Calculated properties

Crystal  Space group  Case  Theory  Result
Ag₃P₁₁ (silver phosphide)  Cm, monoclinic  -1.5% biaxial strain in the (001) plane  DFT (r2SCAN)  conduction-band effective mass 0.48 m₀
orthorhombic SiSe₂  Ibam, orthorhombic  -  rev-vdW-DF2  frequency of the lowest Γ-point optical mode (negative values denote imaginary frequencies) 54.09 cm^-1